Computed values

DD-PBE0 on HSE06 geometries run on Si, S-Au pair (SSi–AuSi), charge 0, spin 1/2, about Cs symmetry, nucleus: Si with 4 Si at 2.32 to 2.36 Å, 3.83 Å from the atom with the most spin, mean of 2 alike finished: net spin on the atom (in its Voronoi cell) = 0.018 electrons
hybrid DFT (HSE06) run on 4H-SiC (space group P6_3mc, No. 186), Se dopant on a C site (SeC), 4H polytype, charge +1, spin 1/2, on the hexagonal site of C, about Cs symmetry, nucleus: C with 4 Si at 1.87 to 1.89 Å, 3.17 Å from the atom with the most spin finished: net spin on the atom (in its Voronoi cell) = 0.023 electrons, net s spin on the atom (in its PAW sphere) = 0.003 electrons, net p spin on the atom (in its PAW sphere) = 0.005 electrons
hybrid DFT (HSE06) run on GaP, Ge dopant on a P site (GeP), charge 0, spin 1/2, about C1 symmetry, nucleus: P with 4 Ga at 2.36 to 2.39 Å, 3.8 Å from the atom with the most spin (remark: sensitive to the k-mesh) finished: net spin on the atom (in its Voronoi cell) = 0.056 electrons, net s spin on the atom (in its PAW sphere) = 0.002 electrons, net p spin on the atom (in its PAW sphere) = 0.035 electrons
r²SCAN on HSE06 geometries run on monoclinic HfO2 (space group P2_1/c, No. 14), Sn-N pair (SnHf–NO), charge 0, spin 1/2, on the O site with 3 Hf at a mean 2.08 Å, about C1 symmetry, nucleus: Hf with 6 O at 2.04 to 2.25 Å and 1 N at 2.19 Å, 2.19 Å from the atom with the most spin (remark: this charge is never the stable one) finished: net spin on the atom (in its Voronoi cell) = -0.010 electrons
DD-PBE0 on HSE06 geometries run on Ge, O-N pair (O_i–N_Ge), at the measured lattice, charge 0, spin 1/2, about C1 symmetry, nucleus: Ge with 4 Ge at 2.45 Å, 4.03 Å from the atom with the most spin, the lower in isotropic coupling's size of 2 such finished: net spin on the atom (in its Voronoi cell) = 0.037 electrons
r²SCAN on HSE06 geometries run on HfZrO4 (space group Pc), N on O's site next to W on Hf's site, polar orthorhombic phase, Hf and Zr in alternate (001) planes, charge -1, spin 1, on the O site with 2 Hf and 2 Zr at a mean 2.19 Å, about C1 symmetry, nucleus: Zr with 6 O at 2.07 to 2.27 Å and 1 N at 2.09 Å, 3.4 Å from the atom with the most spin finished: net spin on the atom (in its Voronoi cell) = 0.015 electrons
hybrid DFT (HSE06) run on cubic C (space group Fd-3m, No. 227), Ni substitutional (NiC), charge 0, spin 1, about C3v symmetry, nucleus: Ni with 4 C at 1.76 to 1.77 Å, part of the defect and with the most spin finished: net spin on the atom (in its Voronoi cell) = 0.819 electrons, net s spin on the atom (in its PAW sphere) = 0.001 electrons, net p spin on the atom (in its PAW sphere) = 0.168 electrons, net d spin on the atom (in its PAW sphere) = 0.590 electrons
r²SCAN on HSE06 geometries run on monoclinic InGaZnO4 (space group P2/m, No. 10), N-N pair (NO–NO), Ga and Zn ordered in rows, charge +1, spin 1/2, on the O site with 2 Ga and 2 Zn at a mean 1.99 Å and the O site with 2 Ga and 2 Zn at a mean 1.99 Å, about C2h symmetry, nucleus: N with 1 N at 1.39 Å, 1 Ga at 1.85 Å and 2 Zn at 2.27 to 2.29 Å, part of the defect and with the most spin, mean of 2 alike finished: net spin on the atom (in its Voronoi cell) = 0.403 electrons
r²SCAN on HSE06 geometries run on rutile TiO2, Ta dopant on a Ti site (TaTi), charge 0, spin 1/2, about C2v symmetry, nucleus: Ti with 6 O at 1.86 to 2.03 Å, 2.86 Å from the atom with the most spin, the higher in isotropic coupling's size of 2 such (remark: the defect's images may have set the spin's place) finished: net spin on the atom (in its Voronoi cell) = 0.104 electrons
r²SCAN on HSE06 geometries run on GaAs, S-Ga pair (SAs–GaAs), charge 0, spin 1/2, about C1 symmetry, nucleus: Ga with 1 Ga at 2.38 Å, 2 As at 2.47 to 2.49 Å and 1 S at 2.52 Å, 2.38 Å from the atom with the most spin (remark: sensitive to the k-mesh) finished: net spin on the atom (in its Voronoi cell) = 0.014 electrons
r²SCAN on HSE06 geometries run on GaN, F-Sc pair (F_i–Sc_Ga), charge 0, spin 1/2, about Cs symmetry, nucleus: F with 1 Sc at 1.94 Å and 1 N at 2.17 Å, part of the defect, 2.17 Å from the atom with the most spin (remark: this charge is never the stable one) finished: net spin on the atom (in its Voronoi cell) = 0.078 electrons
hybrid DFT (HSE06) run on ZrSiO4 (space group I41/amd), F on O's site next to F on O's site, charge +1, spin 1/2, about C2 symmetry, nucleus: F with 1 Si at 1.66 Å and 2 Zr at 2.32 to 2.51 Å, part of the defect, 2.32 Å from the atom with the most spin, mean of 2 alike (remark: this charge is never the stable one) finished: net spin on the atom (in its Voronoi cell) = 0.039 electrons, net p spin on the atom (in its PAW sphere) = 0.003 electrons